DFT results

compound & symmetry & case & method & remark & result \\
\hline
sphalerite zinc selenide & - & Be_Zn, N_defect = 1E+20 cm-3, zero defect charge & r2SCAN + T-matrix and Boltzmann transport & this method missed its lab check; a lower structure may have been missed; this charge state may not be the stable one & mean phonon-defect scattering rate from the mass change alone (0.5 THz) 0.013 ns⁻¹; mean phonon-defect scattering rate from the mass change alone (1 THz) 0.24 ns⁻¹; mean phonon-defect scattering rate from the mass change alone (1.5 THz) 1.7 ns⁻¹; mean phonon-defect scattering rate from the mass change alone (2 THz) 9.1 ns⁻¹; mean phonon-defect scattering rate from the mass change alone (3 THz) 48 ns⁻¹ \\
zinc-blende GaP & F-43m & B on Ga's site, neutral, 1e20 defects/cm³ & PBEsol (partly with r2SCAN force constants) + T-matrix and Boltzmann transport & the same calculation in r2SCAN missed its lab check & mean phonon-defect scattering rate from the mass change alone (0.5 THz) 0.0077 ns⁻¹; mean phonon-defect scattering rate from the mass change alone (1 THz) 0.13 ns⁻¹; mean phonon-defect scattering rate from the mass change alone (1.5 THz) 0.70 ns⁻¹; mean phonon-defect scattering rate from the mass change alone (2 THz) 2.6 ns⁻¹; mean phonon-defect scattering rate from the mass change alone (3 THz) 25 ns⁻¹ \\
wurtzite ZnO & P63mc & P on Zn's site, charge +3, no free-carrier scattering, 1e20 defects/cm³ & PBEsol (partly with r2SCAN force constants) + T-matrix and Boltzmann transport & the same calculation in r2SCAN missed its lab check on dopants that give free carriers & mean phonon-defect scattering rate from the mass change alone (1.5 THz) 0.24 ns⁻¹; mean phonon-defect scattering rate from the mass change alone (2 THz) 0.79 ns⁻¹; mean phonon-defect scattering rate from the mass change alone (3 THz) 8.1 ns⁻¹; mean phonon-defect scattering rate from the mass change alone (4 THz) 22 ns⁻¹ \\
alpha-germanium & - & C_Ge, N_defect = 1E+20 cm-3, zero defect charge & r2SCAN + T-matrix and Boltzmann transport & this method missed its lab check & mean phonon-defect scattering rate from the mass change alone (0.5 THz) 0.0074 ns⁻¹; mean phonon-defect scattering rate from the mass change alone (1 THz) 0.12 ns⁻¹; mean phonon-defect scattering rate from the mass change alone (1.5 THz) 0.68 ns⁻¹; mean phonon-defect scattering rate from the mass change alone (2 THz) 4.0 ns⁻¹; mean phonon-defect scattering rate from the mass change alone (3 THz) 26 ns⁻¹; mean phonon-defect scattering rate from the mass change alone (4 THz) 38 ns⁻¹ \\
zinc-blende aluminum arsenide & - & Sb_Al, charge state +2, free-carrier scattering neglected, defect concentration 1 × 10²⁰ cm⁻³ & r2SCAN + T-matrix and Boltzmann transport & this method missed its lab check on dopants that give free carriers & mean phonon-defect scattering rate from the mass change alone (0.5 THz) 0.027 ns⁻¹; mean phonon-defect scattering rate from the mass change alone (1 THz) 0.58 ns⁻¹; mean phonon-defect scattering rate from the mass change alone (1.5 THz) 5.5 ns⁻¹; mean phonon-defect scattering rate from the mass change alone (2 THz) 55 ns⁻¹; mean phonon-defect scattering rate from the mass change alone (3 THz) 45 ns⁻¹; mean phonon-defect scattering rate from the mass change alone (4 THz) 31 ns⁻¹ \\
rutile tin dioxide & P42/mnm & Pt_Sn, N_defect = 1E+20 cm-3, zero defect charge & HSE06 (partly with r2SCAN force constants) + T-matrix and Boltzmann transport & the same calculation in r2SCAN missed its lab check & mean phonon-defect scattering rate from the mass change alone (1.5 THz) 0.43 ns⁻¹; mean phonon-defect scattering rate from the mass change alone (2 THz) 2.0 ns⁻¹; mean phonon-defect scattering rate from the mass change alone (3 THz) 27 ns⁻¹; mean phonon-defect scattering rate from the mass change alone (4 THz) 23 ns⁻¹; mean phonon-defect scattering rate from the mass change alone (6 THz) 17 ns⁻¹; mean phonon-defect scattering rate from the mass change alone (8 THz) 13 ns⁻¹ \\
α-alumina & R-3c & Ca_Al, charge state -1, free-carrier scattering neglected, defect concentration 1 × 10²⁰ cm⁻³ & r2SCAN + T-matrix and Boltzmann transport & this method missed its lab check on dopants that give free carriers & mean phonon-defect scattering rate from the mass change alone (2 THz) 0.017 ns⁻¹; mean phonon-defect scattering rate from the mass change alone (3 THz) 0.10 ns⁻¹; mean phonon-defect scattering rate from the mass change alone (4 THz) 0.39 ns⁻¹; mean phonon-defect scattering rate from the mass change alone (6 THz) 4.2 ns⁻¹; mean phonon-defect scattering rate from the mass change alone (8 THz) 22 ns⁻¹; mean phonon-defect scattering rate from the mass change alone (12 THz) 17 ns⁻¹ \\
4H-silicon carbide & - & I_C, 4H phase, 1×10²⁰ cm⁻³ defects on C h sites, charge state +3, without free-carrier scattering & PBEsol (partly with r2SCAN force constants) + T-matrix and Boltzmann transport & the same calculation in r2SCAN missed its lab check on dopants that give free carriers; from a small supercell, whose images affect the defect strongly & mean phonon-defect scattering rate from the mass change alone (2 THz) 1.9 ns⁻¹; mean phonon-defect scattering rate from the mass change alone (3 THz) 17 ns⁻¹; mean phonon-defect scattering rate from the mass change alone (4 THz) 160 ns⁻¹; mean phonon-defect scattering rate from the mass change alone (6 THz) 190 ns⁻¹; mean phonon-defect scattering rate from the mass change alone (8 THz) 69 ns⁻¹; mean phonon-defect scattering rate from the mass change alone (12 THz) 84 ns⁻¹ \\
zinc-blende Ge0.5Si0.5 & - & Pd_Ge, ordered cell, neutral defect density 1e20 cm⁻³ & r2SCAN + T-matrix and Boltzmann transport & this method missed its lab check; rough, as its electronic state depends on the k-points; the real, disordered material conducts heat much less well; rough, as an atom is too loosely held to be harmonic & mean phonon-defect scattering rate from the mass change alone (0.5 THz) 0.0021 ns⁻¹; mean phonon-defect scattering rate from the mass change alone (1 THz) 0.039 ns⁻¹; mean phonon-defect scattering rate from the mass change alone (1.5 THz) 0.26 ns⁻¹; mean phonon-defect scattering rate from the mass change alone (2 THz) 1.4 ns⁻¹; mean phonon-defect scattering rate from the mass change alone (3 THz) 19 ns⁻¹; mean phonon-defect scattering rate from the mass change alone (4 THz) 12 ns⁻¹ \\
c-boron arsenide & - & C_B, neutral charge state, 1 unpaired electron, defect concentration 1 × 10²⁰ cm⁻³ & PBEsol (partly with r2SCAN force constants) + T-matrix and Boltzmann transport & the same calculation in r2SCAN missed its lab check; leaves out scattering by the defect's spin or reorientation; rough, as its electronic state depends on the k-points; sensitive to a small gap between the defect's levels & mean phonon-defect scattering rate from the mass change alone (1.5 THz) 6.4e-05 ns⁻¹; mean phonon-defect scattering rate from the mass change alone (2 THz) 0.00021 ns⁻¹; mean phonon-defect scattering rate from the mass change alone (3 THz) 0.0013 ns⁻¹; mean phonon-defect scattering rate from the mass change alone (4 THz) 0.0067 ns⁻¹; mean phonon-defect scattering rate from the mass change alone (6 THz) 0.013 ns⁻¹; mean phonon-defect scattering rate from the mass change alone (8 THz) 0.0025 ns⁻¹ \\
hexagonal indium nitride & - & O_N, charge state +1, free-carrier scattering neglected, defect concentration 1 × 10²⁰ cm⁻³ & r2SCAN + T-matrix and Boltzmann transport & this method missed its lab check on dopants that give free carriers & mean phonon-defect scattering rate from the mass change alone (0.5 THz) 6e-06 ns⁻¹; mean phonon-defect scattering rate from the mass change alone (1 THz) 9.3e-05 ns⁻¹; mean phonon-defect scattering rate from the mass change alone (1.5 THz) 0.00046 ns⁻¹; mean phonon-defect scattering rate from the mass change alone (2 THz) 0.0015 ns⁻¹; mean phonon-defect scattering rate from the mass change alone (3 THz) 0.0099 ns⁻¹; mean phonon-defect scattering rate from the mass change alone (4 THz) 0.0068 ns⁻¹ \\
ZnInGaO4 & R3m & Ta on In's site, ordered model, charge +2, no free-carrier scattering, 1e20 defects/cm³ & r2SCAN + T-matrix and Boltzmann transport & this method missed its lab check on dopants that give free carriers; the real, disordered material conducts heat much less well & mean phonon-defect scattering rate from the mass change alone (0.5 THz) 0.0052 ns⁻¹; mean phonon-defect scattering rate from the mass change alone (1 THz) 0.090 ns⁻¹; mean phonon-defect scattering rate from the mass change alone (1.5 THz) 0.62 ns⁻¹; mean phonon-defect scattering rate from the mass change alone (2 THz) 4.8 ns⁻¹; mean phonon-defect scattering rate from the mass change alone (3 THz) 14 ns⁻¹; mean phonon-defect scattering rate from the mass change alone (4 THz) 26 ns⁻¹ \\
zinc-blende indium phosphide & F-43m & Sb_In, charge state +2, free-carrier scattering neglected, defect concentration 1 × 10²⁰ cm⁻³ & PBEsol (partly with r2SCAN force constants) + T-matrix and Boltzmann transport & the same calculation in r2SCAN missed its lab check on dopants that give free carriers & mean phonon-defect scattering rate from the mass change alone (0.5 THz) 0.00023 ns⁻¹; mean phonon-defect scattering rate from the mass change alone (1 THz) 0.0059 ns⁻¹; mean phonon-defect scattering rate from the mass change alone (1.5 THz) 0.098 ns⁻¹; mean phonon-defect scattering rate from the mass change alone (2 THz) 0.43 ns⁻¹; mean phonon-defect scattering rate from the mass change alone (3 THz) 0.046 ns⁻¹ \\
zinc-blende gallium arsenide & F-43m & Al_Ga, N_defect = 1E+20 cm-3, zero defect charge & PBEsol (partly with r2SCAN force constants) + T-matrix and Boltzmann transport & the same calculation in r2SCAN missed its lab check & mean phonon-defect scattering rate from the mass change alone (0.5 THz) 0.0050 ns⁻¹; mean phonon-defect scattering rate from the mass change alone (1 THz) 0.094 ns⁻¹; mean phonon-defect scattering rate from the mass change alone (1.5 THz) 0.72 ns⁻¹; mean phonon-defect scattering rate from the mass change alone (2 THz) 4.5 ns⁻¹; mean phonon-defect scattering rate from the mass change alone (3 THz) 25 ns⁻¹; mean phonon-defect scattering rate from the mass change alone (4 THz) 4.0 ns⁻¹ \\
monoclinic gallium oxide & - & As_Ga, 1 × 10²⁰ charge-neutral defects per cm³ on octahedral gallium sites & HSE06 (partly with r2SCAN force constants) + T-matrix and Boltzmann transport & the same calculation in r2SCAN missed its lab check & mean phonon-defect scattering rate from the mass change alone (1.5 THz) 0.0025 ns⁻¹; mean phonon-defect scattering rate from the mass change alone (2 THz) 0.0096 ns⁻¹; mean phonon-defect scattering rate from the mass change alone (3 THz) 0.059 ns⁻¹; mean phonon-defect scattering rate from the mass change alone (4 THz) 0.54 ns⁻¹; mean phonon-defect scattering rate from the mass change alone (6 THz) 0.50 ns⁻¹ \\
diamond cubic silicon & Fd-3m & Hf_Si, charge state 0, optimized geometry with off-center Hf, 1E20 defects/cc & r2SCAN + T-matrix and Boltzmann transport & this method missed its lab check & mean phonon-defect scattering rate from the mass change alone (1 THz) 1.0 ns⁻¹; mean phonon-defect scattering rate from the mass change alone (1.5 THz) 8.6 ns⁻¹; mean phonon-defect scattering rate from the mass change alone (2 THz) 81 ns⁻¹; mean phonon-defect scattering rate from the mass change alone (3 THz) 190 ns⁻¹; mean phonon-defect scattering rate from the mass change alone (4 THz) 79 ns⁻¹; mean phonon-defect scattering rate from the mass change alone (6 THz) 72 ns⁻¹ \\
zinc-blende aluminum phosphide & F-43m & Cl_P, charge state +2, free-carrier scattering neglected, defect concentration 1 × 10²⁰ cm⁻³ & PBEsol (partly with r2SCAN force constants) + T-matrix and Boltzmann transport & the same calculation in r2SCAN missed its lab check on dopants that give free carriers & mean phonon-defect scattering rate from the mass change alone (1 THz) 0.0012 ns⁻¹; mean phonon-defect scattering rate from the mass change alone (1.5 THz) 0.0067 ns⁻¹; mean phonon-defect scattering rate from the mass change alone (2 THz) 0.026 ns⁻¹; mean phonon-defect scattering rate from the mass change alone (3 THz) 0.31 ns⁻¹; mean phonon-defect scattering rate from the mass change alone (4 THz) 1.1 ns⁻¹; mean phonon-defect scattering rate from the mass change alone (6 THz) 0.90 ns⁻¹ \\
ZB indium arsenide & - & Ti_In, charge state +1, free-carrier scattering neglected, defect concentration 1 × 10²⁰ cm⁻³ & r2SCAN + T-matrix and Boltzmann transport & this method missed its lab check on dopants that give free carriers; the host's gap nearly or wholly closes in this functional & mean phonon-defect scattering rate from the mass change alone (0.5 THz) 0.021 ns⁻¹; mean phonon-defect scattering rate from the mass change alone (1 THz) 0.48 ns⁻¹; mean phonon-defect scattering rate from the mass change alone (1.5 THz) 5.9 ns⁻¹; mean phonon-defect scattering rate from the mass change alone (2 THz) 25 ns⁻¹ \\
c-indium oxide & - & Sr_In, In site with S6 symmetry, charge state -1, free-carrier scattering neglected, defect concentration 1 × 10²⁰ cm⁻³ & r2SCAN + T-matrix and Boltzmann transport & this method missed its lab check on dopants that give free carriers & mean phonon-defect scattering rate from the mass change alone (0.5 THz) 0.00088 ns⁻¹; mean phonon-defect scattering rate from the mass change alone (1 THz) 0.014 ns⁻¹; mean phonon-defect scattering rate from the mass change alone (1.5 THz) 0.074 ns⁻¹; mean phonon-defect scattering rate from the mass change alone (2 THz) 0.27 ns⁻¹; mean phonon-defect scattering rate from the mass change alone (3 THz) 3.6 ns⁻¹; mean phonon-defect scattering rate from the mass change alone (4 THz) 6.3 ns⁻¹ \\
zinc-blende boron phosphide & F-43m & As_B, N_defect = 1E+20 cm-3, zero defect charge & PBEsol (partly with r2SCAN force constants) + T-matrix and Boltzmann transport & the same calculation in r2SCAN missed its lab check; rough, as its electronic state depends on the k-points & mean phonon-defect scattering rate from the mass change alone (1.5 THz) 0.18 ns⁻¹; mean phonon-defect scattering rate from the mass change alone (2 THz) 0.66 ns⁻¹; mean phonon-defect scattering rate from the mass change alone (3 THz) 5.1 ns⁻¹; mean phonon-defect scattering rate from the mass change alone (4 THz) 35 ns⁻¹; mean phonon-defect scattering rate from the mass change alone (6 THz) 180 ns⁻¹; mean phonon-defect scattering rate from the mass change alone (8 THz) 74 ns⁻¹ \\
β-silicon nitride & P63/m & In_Si, q = -3, In relaxed into a vacancy–In_i-like complex, phonon–electron scattering omitted, n_def = 1 × 10^20 cm^-3 & r2SCAN + T-matrix and Boltzmann transport & this method missed its lab check on dopants that give free carriers; this method makes the pure crystal's conductivity far too high & mean phonon-defect scattering rate from the mass change alone (2 THz) 1.6 ns⁻¹; mean phonon-defect scattering rate from the mass change alone (3 THz) 15 ns⁻¹; mean phonon-defect scattering rate from the mass change alone (4 THz) 59 ns⁻¹; mean phonon-defect scattering rate from the mass change alone (6 THz) 190 ns⁻¹; mean phonon-defect scattering rate from the mass change alone (8 THz) 91 ns⁻¹; mean phonon-defect scattering rate from the mass change alone (12 THz) 65 ns⁻¹ \\
hexagonal gallium nitride & - & Na_Ga, charge state -2, free-carrier scattering neglected, defect concentration 1 × 10²⁰ cm⁻³ & r2SCAN + T-matrix and Boltzmann transport & this method missed its lab check on dopants that give free carriers & mean phonon-defect scattering rate from the mass change alone (1 THz) 0.020 ns⁻¹; mean phonon-defect scattering rate from the mass change alone (1.5 THz) 0.097 ns⁻¹; mean phonon-defect scattering rate from the mass change alone (2 THz) 0.30 ns⁻¹; mean phonon-defect scattering rate from the mass change alone (3 THz) 1.5 ns⁻¹; mean phonon-defect scattering rate from the mass change alone (4 THz) 5.1 ns⁻¹; mean phonon-defect scattering rate from the mass change alone (6 THz) 38 ns⁻¹ \\
diamond (carbon) & - & O_C, charge state +2, free-carrier scattering neglected, defect concentration 1 × 10²⁰ cm⁻³ & r2SCAN + T-matrix and Boltzmann transport & this method missed its lab check on dopants that give free carriers & mean phonon-defect scattering rate from the mass change alone (4 THz) 0.0048 ns⁻¹; mean phonon-defect scattering rate from the mass change alone (6 THz) 0.026 ns⁻¹; mean phonon-defect scattering rate from the mass change alone (8 THz) 0.091 ns⁻¹; mean phonon-defect scattering rate from the mass change alone (12 THz) 0.64 ns⁻¹; mean phonon-defect scattering rate from the mass change alone (16 THz) 4.0 ns⁻¹; mean phonon-defect scattering rate from the mass change alone (24 THz) 10 ns⁻¹ \\
rutile germanium dioxide & P42/mnm & Ga_Ge, charge state -1, free-carrier scattering neglected, defect concentration 1 × 10²⁰ cm⁻³ & r2SCAN + T-matrix and Boltzmann transport & this method missed its lab check on dopants that give free carriers & mean phonon-defect scattering rate from the mass change alone (1.5 THz) 0.00025 ns⁻¹; mean phonon-defect scattering rate from the mass change alone (2 THz) 0.00083 ns⁻¹; mean phonon-defect scattering rate from the mass change alone (3 THz) 0.0051 ns⁻¹; mean phonon-defect scattering rate from the mass change alone (4 THz) 0.027 ns⁻¹; mean phonon-defect scattering rate from the mass change alone (6 THz) 0.28 ns⁻¹; mean phonon-defect scattering rate from the mass change alone (8 THz) 0.23 ns⁻¹ \\